DFT results

MS2 gives VPdNi2Ge2 (P4mm) a calculated band gap of 0.00 eV.